compound, space group, system, theory, remark, result
polar orthorhombic (Pca21) HfO2 with Al on 6.25% of the cation sites and Nb on 6.25% of the cation sites, -, "(001) film at 0% biaxial strain, one quasi-random Hf28Al2Nb2O64 cell, single domain, axis 1 the long one and 3 along the polarization as counted from fluorite", r²SCAN, not checked against measurements, e33 -1.51 C/m2; e31 -2.87 C/m2; e32 -1.79 C/m2; e15 -0.53 C/m2; e24 0.65 C/m2
adlayer of EtCp on Si-terminated IrSi(011) (axes b < a < c), -, 1.57 nm² cell, rev-vdW-DF2, -, Φ at 0.6 adsorbates per nm² 4.61 eV; mean atoms-in-molecules (Bader) net charge per adsorbate at 0.6 per square nanometre -1.13 e; Φ at 1.3 adsorbates per nm² 4.42 eV; mean atoms-in-molecules (Bader) net charge per adsorbate at 1.3 per square nanometre -1.16 e; Φ at 1.9 adsorbates per nm² 4.27 eV; mean atoms-in-molecules (Bader) net charge per adsorbate at 1.9 per square nanometre -1.15 e
neutral Zn atom interacting with a neutral Pb atom in vacuum, -, "lowest electronic state found, relative to the separate atoms", scalar-relativistic r2SCAN, "not checked against measurements; lacks spin-orbit coupling, which matters here", V(r = 1.1 Å) 131.1 eV; V(r = 1.2 Å) 82.99 eV; V(r = 1.3 Å) 52.92 eV; V(r = 1.4 Å) 33.94 eV; V(r = 1.5 Å) 21.78 eV; V(r = 1.6 Å) 13.90 eV
breaking of the Si-C bond by H2O attack on Si(CH3)2(OH)-CH3 (a molecular model of low-k organosilicate) in aqueous media, -, "3 further explicit waters, in pure water, an alternative to the lowest path found, direct path with no adduct", PBE0-D3(BJ)/SMD//B3LYP-D4, this method missed its lab check, "ΔG‡(25 °C, largest rise from reactants or any earlier minimum) 196.0 kJ/mol"
clean TiN(100) surface, -, "tricarbonyl(cycloheptatriene)molybdenum adsorbed on a full inhibitor layer of acetic acid (bound by AcOH → C2H3O2* + ½ H2; 5.6 per nm²), less one molecule per cell,, 1.78 nm² cell, gas at 10 Pa", transition-state theory on optB88-vdW//r2SCAN+rVV10, not checked against measurements; with estimated vibrations, "lg θ_eq for molecular adsorption at 250 °C, with no reactions considered -3.8"
reaction TeI⁺(g) → Te⁺(g) + I(g), -, -, ωB97M-V//ωB97X-D3(BJ), not checked against measurements, ΔE of dissociation at 0 K 2.21 eV
substitutional Ge at the Co site 0.1 Å below the Co/Si-terminated CoSi(100) surface, -, -, r2SCAN+rVV10 on rescaled rev-vdW-DF2 geometries, the same calculation in rev-vdW-DF2 missed its lab check on pure metals; the slab may have a lower magnetic state, ΔE_seg (this site minus the equivalent site at 4.3 Å depth) -3.29 eV
clean (111) surface of copper, -, "reaction [C2H3O2]* + HfCl4 → Cl* + [C2H3O2]HfCl3* at a full inhibitor layer of acetic acid (bound by AcOH → C2H3O2* + ½ H2; 6.7 per nm²), less one molecule per cell,, 1.48 nm² cell, gas at 10 Pa", transition-state theory on r2SCAN+rVV10, "not checked against measurements; a higher saddle may lie on the way; from a constrained structure, not a true saddle; with estimated vibrations", "activation energy of the reaction from the adsorbed state, from the local Arrhenius slope at 250 °C 0.59 eV; log10(ν / s⁻¹) of the reaction out of the adsorbed state at 250 °C 13.1; log10[k(250 °C)/s⁻¹] for the adsorbed precursor state reacting 7.5; log10 of the reverse rate constant in s⁻¹ at 250 °C 11.1; log10 of the forward turnover frequency in s⁻¹ at 250 °C, neglecting the reverse reaction 4.1"
"thermal ALD of RuAl on Al-terminated RuAl(100) from Ru(dmbd)(CO)3, then Al(CH3)2Cl, then H2", -, "doses: 10 Pa for 2 s then 100 Pa for 10 s then 100 Pa for 10 s, with 5 s purges, dmbd: 2,3-dimethylbutadiene", a mean-field microkinetic model on rev-vdW-DF2 (worse than guessing on published processes), "this model missed its lab check; growth from the precursor alone may be false; the model has no sink for the precursor's carbon, so any that stays limits growth; no growth of RuAl, with solid Al2O3 favoured; that may be false, as this functional puts deposition too far uphill", net Al loading per cycle at T = 300 °C 0.00 atoms/nm²; net Ru loading per cycle at T = 300 °C 0.00 atoms/nm²
SiMe3Cl adsorbed on a free monolayer of WS2, -, "coverage 0.72 per nm², intact", r2SCAN+rVV10, -, energy cost of deforming the surface to its adsorbed geometry 0.00 eV; adsorbate contribution to the deformation energy 0.00 eV; interaction energy between the distorted adsorbate and distorted surface -0.36 eV; non-local van der Waals contribution to the adsorption energy -0.29 eV
B19 MoRh, -, "r2SCAN structure, axes b < a < c", r²SCAN, the lattice has imaginary phonons at 295 K in one or more functionals, areal ballistic conductance for transport normal to the (111) plane 1.26 ×10¹⁵ S/m²
hydroxylated m-ZrO2(-111) surface (4.5 bridging OH/nm²), -, "reaction O-H* + Hf(MeCp)2Me(OMe) → O-Hf(MeCp)2Me* + MeOH (Hf(MeCp)2Me(OMe) = methoxo(methyl)bis(methylcyclopentadienyl)hafnium), 1.33 nm² cell", r2SCAN+rVV10, this method missed its lab check on barriers; a lower path may exist, transition-state energy relative to the separated reactants -0.98 eV
"Bi-doped 3C-SiC (F-43m, 7.6×10²⁰ cm⁻³, 1.56% of C sites substituted)", -, "periodic array of neutral dopants, at the undoped r2SCAN lattice, no spin-orbit coupling", TASK on r2SCAN geometries, not checked against measurements; the valence band edge is ill-defined, theoretical mean energy of the lowest impurity band in the gap (above the valence band edge) 0.05 eV; theoretical bottom of the lowest impurity band in the gap (above the valence band edge) -0.17 eV; theoretical top of the lowest impurity band in the gap (above the valence band edge) 0.59 eV; filling of the lowest impurity band in the gap 100 %; share on Bi of the lowest impurity band in the gap 28 %; share on Bi's neighbors of the lowest impurity band in the gap 14 %
otherwise H-terminated GaN(0001) with one In atom substituted at the nearest equivalent top-layer site not bonded to the reaction site, -, "reaction CH3* + H* → CH4(g) (recombinative desorption) at two neighbouring top atoms (Ga-CH3 and Ga-H), H on three top atoms in four, 1.05 nm² cell", r2SCAN+rVV10, -, d(C–H) at the TS (bond formed) 1.34 Å; TS bond length of the Ga–C bond that is cleaved 2.20 Å; TS bond length of the Ga–H bond that is cleaved 1.97 Å; lower bound on the TS imaginary frequency 1051 1/cm
dissociation of adsorbed BNB into adsorbed BN and B on Ru(0001), -, -, harmonic transition-state theory on RPBE//rev-vdW-DF2, -, "log10 of the rate constant of the forward reaction in s⁻¹ at 200 °C -4.1; log10 of the rate constant of the forward reaction in s⁻¹ at 300 °C -1.1; log10 of the rate constant of the forward reaction in s⁻¹ at 400 °C 1.0; log10 of the reverse rate constant in s⁻¹ at 300 °C, per site at unit coverages 4.8"
Nb on W's site in free-standing monolayer 2H-WSe2, -, -, r2SCAN+rVV10 with spin–orbit coupling, depends on the cell's size; a carrier spreads over the cell; such values missed their lab check, ε(0/-) − E_v 0.40 eV; E_c − ε(0/-) 1.01 eV; absolute (0/-1) transition level (vacuum level = 0) -4.69 eV
"Ge(111), with one H on each top Ge atom", -, "etch step (*Ge)3GeH + H2O(g) → (*Ge)2GeH(OH) + *GeH (H2O breaking the Ge-Ge back bond), 1.25 nm² cell", r2SCAN+rVV10, -, zero-point vibrational energy (ZPVE) correction to the barrier height from the adsorbed state -0.09 eV; ΔE_ZPE of the transition state vs. separated reactants -0.06 eV; zero-point energy term in the adsorption energy of the pre-reaction complex 0.03 eV; change in zero-point energy from the separated reactants to the product 0.00 eV
gas-phase reaction [InCl2I]2 → 2 InCl2I, -, -, a collision-limit estimate on r2SCAN-D4//PBE0-D3(BJ), not checked against measurements, "log10(k∞,max/s⁻¹) at 200 °C 5.5; log10(k∞,max/s⁻¹) at 300 °C 7.9; log10(k∞,max/s⁻¹) at 400 °C 9.6"
the gas-phase dissociative electron attachment e⁻ + GeH2(OH2) → GeH(OH2) + H⁻, -, -, ωB97M-V//ωB97X-D3(BJ), not checked against measurements, thermochemical reaction threshold ΔE(0 K) 2.22 eV
silicon (Si), -, "(Co_i + B_Si) complex, charge 0, spin 1, about C3v symmetry, nucleus: B with 4 Si at 2.09 to 2.15 Å and 1 Co at 2.17 Å, part of the defect, 2.17 Å from the atom with the most spin", HSE, -, ¹¹B nuclear quadrupole coupling eQV_zz/h -0.47 MHz; electric field gradient asymmetry parameter 0.00; spin density integrated over the atom's Voronoi cell 0.061 electrons; N_s↑ − N_s↓ in the atom's PAW sphere 0.002 electrons; atomic p spin population ρ_p (PAW sphere) 0.034 electrons
a free-standing (001) film of 6 cation layers cut from polar orthorhombic (Pca21) Hf0.5Zr0.5O2, -, "polar axis c, Hf and Zr in alternate planes, with 4 H2O taken up on each face per 26 Å² cell, faces named by its polarization as cut", PBEsol on r2SCAN+rVV10 geometries, "the same calculation in r2SCAN+rVV10 missed its lab check; the film left that phase as it relaxed, and what it became depends on the search; rough, as the bare film leaves this phase", [E(slab + n H2O) − E(bare slab) − n E(H2O)]/n -1.090 eV
a-HfO2 (6.7 OH/nm²), -, "reaction [C3H7O]* + HfCp(NMe2)3 → NMe2* + [C3H7O]Hf(C5H5)(NMe2)2 (HfCp(NMe2)3 = (cyclopentadienyl)tris(dimethylamido)hafnium) at a full inhibitor layer of isopropanol (bound by iPrOH + OH* → C3H7O* + H2O; 5.0 per nm²), 1.19 nm² cell, gas at 10 Pa", transition-state theory on ωB97M-V//r2SCAN+rVV10, "not checked against measurements; from a constrained structure, not a true saddle; one patch of a glass that a learned potential made; the final products' energy is unknown; with estimated vibrations", "log10 of the net rate per site in s⁻¹ at 150 °C, ignoring competing reactions -53.8; log10 of the net rate per site in s⁻¹ at 250 °C, ignoring competing reactions -44.9; log10 of the net rate per site in s⁻¹ at 350 °C, ignoring competing reactions -38.8"
clean anatase TiO2(101) surface, -, "ordered monolayer of the thiol C11H24S (R-SH → RS* + H*, R = undecyl, H* on a surface anion)", r2SCAN+rVV10 on rev-vdW-DF2 geometries, "this kind of calculation missed its lab check; at one density or more, protons moved, so the layer isn't quite the equation's product", "optimal packing density among 2.58, 3.45 and 5.17 (lowest energy per molecule) 2.58 molecules/nm²"
one Nb atom on defect-free freestanding single-layer GaSe, -, -, rev-vdW-DF2 on r2SCAN+rVV10 geometries, "the same calculation in r2SCAN+rVV10 missed its lab check; the top is a crossing of two electronic states; the highest hop lies on one face, not in the crossing", transition-state energy for penetration relative to the free atom -1.74 eV
"Br⁻ formation from gaseous NCl2Br by electron-induced ion-pair dissociation, leaving NCl2⁺", -, -, ωB97M-V//ωB97X-D3(BJ), not checked against measurements, thermochemical reaction threshold ΔE(0 K) 7.73 eV
LiCa2Si3, "Pnnm, No. 58", "r2SCAN structure, axes c < a < b", HSE06 + Boltzmann transport with a constant mean free path, "the same calculation in r2SCAN missed its lab check; so anisotropic that a polycrystal's value can lie far from the mean; numerically unsure, as it hardly conducts in one direction", "ordinary Hall coefficient for B ∥ a and ω_cτ ≪ 1 at 295 K (R_H < 0 for electrons) 1.07 ×10⁻¹⁰ m³/C; ordinary R_H at 295 K (H ∥ b, low-field limit, negative if electron-like) 13.3 ×10⁻¹⁰ m³/C; low-field ordinary R_H (295 K, H ∥ c) 16.8 ×10⁻¹⁰ m³/C; direction-averaged ordinary low-field Hall coefficient R_H at 295 K (negative for electrons) 10.4 ×10⁻¹⁰ m³/C"
gaseous MoF4(OH), -, name: tetrafluoro(hydroxo)molybdenum, binary-encounter-Bethe (BEB) theory on Hartree-Fock orbitals with an ωB97M-V threshold, not checked against measurements; Hartree-Fock's electronic state may differ from DFT's, maximum total EI cross section 8.62 Å²; peak position of the electron-impact ionization cross section 120 eV
gas-phase reaction SiCl3(NHtBu) → SiCl3(NH2) + Me2C=CH2, -, -, transition-state theory on PBE0-D3(BJ), not checked against measurements, lg(k∞/s⁻¹) at T = 200 °C -15.1; lg(k∞/s⁻¹) at T = 300 °C -10.0; lg(k∞/s⁻¹) at T = 400 °C -6.4
amorphous InGaZnO4 of low density (4.75 g/cm³), -, "In atom (neighbours O at 2.10, 2.14, 2.15, 2.20, 2.24 and 2.42 Å; nearest metal In at 3.15 Å; 2.69 Å from the defect) at interstitial H (charge +1; as a hydroxyl; nearest metals In at 2.6 Å, In at 2.7 Å, Zn at 3.0 Å, Zn at 3.6 Å and Zn at 3.8 Å)", HSE06 on r2SCAN geometries, "such values missed their lab check, which had only other elements; a learned potential made the glass", C_Q(¹¹⁵In) 251 MHz; quadrupolar asymmetry parameter η_Q 0.33
Cu substituting for Co at the coincidence interface of Si-terminated CoSi2(111) with Ta-terminated WC-type TaN(0001), -, "one solute atom per 0.86 nm², matched at 7:12 surface cells, rotated by 10.9°, TaN strained by -2.2% and -2.2%", r²SCAN, "not checked against measurements; an idealized interface, with no sites tried inside the TaN; the conductor would break within itself first", "E_seg,FS (substitutional site in bulk CoSi2, solute on the CoSi2 fracture surface, negative if favourable) -0.57 eV"
ring fragment cyclo[CH(SiCl)CHCHCHCH] adsorbed on the Si-terminated Mo3Si(110) facet, -, -, rev-vdW-DF2, this method missed its lab check, "formation energy (gas-phase reference states: HCl, SiH4, CH4, H2) 3.52 eV"
neutral Te atom interacting with a neutral Re atom in vacuum, -, "lowest electronic state found, head-on collision, by centre-of-mass energy", scalar-relativistic Hartree-Fock, not checked against measurements, classical turning point at 1000 eV 0.754 Å; classical turning point at 3000 eV 0.555 Å